Crystal	Case	Functional	Remark	Result
amorphous SiO2 with 4.1 OH per nm²	etch step (*O)3Si(OH) + H2O(g) → (*O)2Si(OH)2 + *OH (H2O breaking the Si-O back bond, with a neighbouring group of the surface as the proton's relay), at the Si that starts bonded to O at 1.59, O at 1.62, O at 1.64 and O at 1.65 Å, whose 1.65 Å bond breaks, 1.45 nm² cell	transition-state theory on RPBE//r2SCAN+rVV10	r2SCAN+rVV10 missed its lab check on barriers; a higher saddle may lie on the way; one patch of a glass that a learned potential made; one site of one small amorphous model; the surface is metastable, as it has a lower form	log10 of the reaction rate per free site in s⁻¹ from the gas phase at 1 Torr and 25 °C -21.1; log10 of the reaction rate per free site in s⁻¹ from the gas phase at 1 Torr and 250 °C -11.5; log10 of the reaction rate per free site in s⁻¹ from the gas phase at 1 Torr and 600 °C -6.3; log₁₀[k(25 °C)/s⁻¹] for reaction from the adsorbed complex -15.4; log₁₀[k(250 °C)/s⁻¹] for reaction from the adsorbed complex -3.8; log₁₀[k(600 °C)/s⁻¹] for reaction from the adsorbed complex 2.3
Si(100) 2×1 with both atoms of every dimer bearing one F	etch step (*Si)2SiF2 + HF(g) → (*Si)SiF3 + *SiH (HF breaking the Si-Si back bond; once the site has reacted with 1 F2), 1.18 nm² cell	transition-state theory on HSE06-D3(BJ)//r2SCAN+rVV10	r2SCAN+rVV10 missed its lab check on barriers	log10 of the reaction rate per free site (s⁻¹) from the gas at 1 Torr and 25 °C -17.8; log10 of the reaction rate per free site (s⁻¹) from the gas at 1 Torr and 250 °C -9.0; log10 of the reaction rate per free site (s⁻¹) from the gas at 1 Torr and 600 °C -4.3; log10 of the rate coefficient in s⁻¹ for crossing the activation barrier from the adsorbed state, 25 °C -11.8; log10 of the rate coefficient in s⁻¹ for crossing the activation barrier from the adsorbed state, 250 °C -1.6
Ge(100)-2×1 with the dangling bond of every dimer atom saturated by one H	etch step (*Ge)2(*GeH)GeH + NH3(g) → (*Ge)2GeH(NH2) + *GeH2 (NH3 breaking the Ge-Ge dimer bond), 1.28 nm² cell	transition-state theory on r2SCAN+rVV10	this method missed its lab check on barriers	log10 of the reaction rate per free site in s⁻¹ from the gas phase at 1 Torr and 25 °C -11.6; log10 of the reaction rate per free site in s⁻¹ from the gas phase at 1 Torr and 250 °C -5.2; log10 of the reaction rate per free site in s⁻¹ from the gas phase at 1 Torr and 600 °C -1.6; log₁₀[k(25 °C)/s⁻¹] for reaction from the adsorbed complex -5.9; log₁₀[k(250 °C)/s⁻¹] for reaction from the adsorbed complex 1.7
Mo(110), with half a layer of O in threefold hollows (2×1)	etch step *Mo + *OH + HCl(g) → *Mo-Cl + H2O(g) (HCl turning OH into H2O; once the site has reacted with 1 HCl), 1.12 nm² cell	transition-state theory on rev-vdW-DF2//r2SCAN+rVV10	not checked against measurements	log10 of the reaction rate per free site (s⁻¹) from the gas at 1 Torr and 25 °C 2.9; log10 of the reaction rate per free site (s⁻¹) from the gas at 1 Torr and 250 °C 3.1; log10 of the reaction rate per free site (s⁻¹) from the gas at 1 Torr and 600 °C 3.3; log10 of the rate coefficient in s⁻¹ for crossing the activation barrier from the adsorbed state, 25 °C 5.8; log10 of the rate coefficient in s⁻¹ for crossing the activation barrier from the adsorbed state, 250 °C 9.0; log10 of the rate coefficient in s⁻¹ for crossing the activation barrier from the adsorbed state, 600 °C 10.7